Simulation summary

Crystal, Symmetry, System, experimental value, Functional, Remark, Result
Ni₁₅CuGe₄ (nickel copper germanide), P4/mmm, -, -, r²SCAN, -, "resistivity × MFP, worst axis 43.3 ×10⁻¹⁶ Ω m²; degree of spin polarization of the current 11 %"
Ca2GaSbO6, P21/c, 121Sb Mössbauer spectrum, -, r²SCAN, -, Sb Mössbauer shift δ (w.r.t. InSb) 8.33 mm/s; Sb quadrupole interaction eQV_zz 0.54 mm/s; Vzz at the Sb nucleus -1.24 ×10²¹ V/m²; EFG asymmetry (Sb) 0.86
VN, I41md, -, -, r²SCAN, -, Vzz at the V nucleus -1.33 ×10²¹ V/m²; EFG asymmetry (V) 0.01; magnitude of the V quadrupole coupling constant 1.68 MHz; highest V NQR frequency 0.360 MHz; Vzz at the N nucleus -0.69 ×10²¹ V/m²; EFG asymmetry (N) 0.39
intermetallic Ta₄VMo, P4/mmm, -, -, r²SCAN, -, "volume dependence of the magnetic moment, ∂ln m/∂ln V 4.06; modulus of hydrostatic compression 198 GPa"
EuIn₂As₂ (europium indium arsenide), P6₃/mmc, 151Eu Mössbauer spectroscopy, -, r²SCAN+rVV10, -, Eu Mössbauer shift δ (w.r.t. EuF₃) -11.0 mm/s; Eu quadrupole interaction eQV_zz 3.63 mm/s; Vzz at the Eu nucleus 2.89 ×10²¹ V/m²; EFG asymmetry (Eu) 0.00
NaH, Pm-3m, -, "NaH (cubic, Fm-3m): density = 1.39 g/cm³", r²SCAN, elastically unstable, theoretical density 1.58 g/cm^3
C₁₇H₁₃CoN₂Se₂, P-1, -, -, r²SCAN+rVV10, -, theoretical bandgap 1.50 eV
Ba₂FeInO₆ (barium iron indium oxide), P4/mmm, -, -, r²SCAN+U, -, real part of the dielectric function at 633 nm 4.1; ε2 at 633 nm 3.5
LiCuCo₃O₈ (lithium copper cobalt oxide), C2/m, -, -, HSE06, -, theoretical bandgap 0.68 eV
Y4Si7, Pmm2, -, -, r²SCAN, -, unscreened free-carrier plasma energy ħω_p 3.25 eV; lowest bare plasma energy over all polarisations 2.39 eV; position of the lowest plasmon resonance 15.91 eV; plasmonic quality factor −ε1/ε2 at 633 nm 0.08; solar energy absorption of an opaque layer 41 %; T_vis of a 10 nm film 23 %
Sc₂Pt₂Ga₃Ge (scandium platinum gallium germanide), Cm, -, -, r²SCAN, -, real part of the dielectric function at 633 nm 3.5; ε2 at 633 nm 24
intermetallic SrMg₅Au₂, Immm, -, -, r²SCAN, -, spectral width of the hyperbolic regime 0.00 eV; average interband contribution to Im(ε) in the 800–2500 nm range 37
K₃Y₃TiSe₈ (potassium yttrium titanium selenide), R-3m, -, -, r²SCAN+rVV10, -, effective mass of electrons in the (001) plane 1.6 mₑ; effective electron mass in the c direction 8.9 mₑ
Rb₂NiFeS₄ (rubidium nickel iron sulfide), Fddd, -, -, HSE06, -, theoretical lowest direct bandgap 1.29 eV
LaPtCu, P63/mmc, -, -, r²SCAN, -, "resistivity × MFP, worst axis 17.9 ×10⁻¹⁶ Ω m²"
TlHSeO₄, P2₁/m, -, -, r²SCAN, -, energy separation between the two highest valence bands 0.00 eV
intermetallic Nb₂Fe₃Ir, P6₃/mmc, -, -, r²SCAN, -, abs(m_spin) on Fe (SOC) 2.69 μB
HfRh₈Sb₂ (hafnium rhodium antimonide), Immm, -, -, r²SCAN, -, ratio of absorption cross-section to particle volume for a small sphere suspended in water at wavelengths of 400 to 700 nm 12 μm²/μm³; ratio of absorption cross-section to particle volume for a small sphere suspended in water at wavelengths of 700 to 1350 nm 3.4 μm²/μm³
intermetallic Nb₆Ru₂Al, C2/m, -, -, r²SCAN, -, mean atoms-in-molecules (AIM) basin volume for Nb 15.9 Å^3; mean atoms-in-molecules (AIM) basin volume for Ru 20.8 Å^3; mean atoms-in-molecules (AIM) basin volume for Al 11.2 Å^3
C16H4F10N4, P-1, -, -, r²SCAN+rVV10, -, electron effective mass at 6° from the b axis 1.7 mₑ; effective mass of electrons at an angle of 5° to the crystallographic a axis 4.7 mₑ
K₃LaBi₂O₆ (potassium lanthanum bismuth oxide), P-3m1, -, -, r²SCAN shifted to the HSE06 gap, -, refractive index at 589 nm (E ⊥ c) 1.98; refractive index nc at 589 nm 1.92
intermetallic PdAg, C2/m, -, -, r²SCAN, -, electronic DOS at the Fermi energy 0.35 per eV per atom
Sr₂Pd₆GeSb, C2/m, -, -, r²SCAN, -, real part of the dielectric function at 633 nm 0.15; ε2 at 633 nm 16
VP₂O₇, P-1, -, -, r²SCAN+U, -, ⟨q_Bader⟩(V) 2.36 e; ⟨q_Bader⟩(P) 3.90 e; ⟨q_Bader⟩(O) -1.45 e